Calculated properties

Al2 Ge1 Si1 Ta8 [P422] was studied in DFT-PBEsol, where its heat of formation equals -0.33 eV/atom. O8 Rb1 S2 Sc1 [P-3m1] was studied in DFT-PBEsol, where its heat of formation equals -2.17 eV/atom. Hf3 Pd2 Zn1 [P4mm] was studied in MACE-MPA-0 (machine-learned potential), where its heat of formation equals -0.50 eV/atom. Ga2AlSbAs2 [Cm] was studied in MS-PBEl (remark: doubtful: it includes the strain energy of another functional's geometry), where its heat of formation equals -0.32 eV/atom. Within DFT-PBEsol, Ga1 La3 Zn2 [P4/mmm] is found to have a heat of formation of -0.37 eV/atom. Within AM05+SOC, Ce2 Rh1 [R-3m] (remark: doubtful: it includes the strain energy of another functional's geometry) is found to have a heat of formation of -0.33 eV/atom. Al3 Au1 Sc2 [Pmm2] was studied in AM05 (remark: doubtful: it includes the strain energy of another functional's geometry), where its heat of formation equals -0.59 eV/atom. Within r2SCAN+SOC, Ag1 In1 Sn1 [I4mm] is found to have a heat of formation of 0.10 eV/atom. O8 Ru4 Ti1 [C2/m] was studied in DFT-r2SCAN, where its heat of formation equals -1.30 eV/atom. Within DFT-HSE06, Sc2InAlN4 [P3m1] is found to have a heat of formation of -1.20 eV/atom. Ga3Al3P4As2 [P3m1] was studied in rMS-RPBEl, where its heat of formation equals -0.48 eV/atom. Within r2SCAN+D3(BJ), Ca1 Mg2 N1 Sb1 [P4/mmm] is found to have a heat of formation of -0.95 eV/atom. Al7 As3 P3 Sb1 [R3m] was studied in DFT-PBEsol, where its heat of formation equals -0.42 eV/atom. Within DFT-r2SCAN, La2ZrScGe2 [Immm] is found to have a heat of formation of -0.75 eV/atom. Within DFT-PBEsol, Cd2 Mg2 S5 Zn1 [Imm2] is found to have a heat of formation of -0.98 eV/atom. Li1 Na2 Rb1 S1 Se1 [Imm2] was studied in DFT-HSE06, where its heat of formation equals -1.06 eV/atom.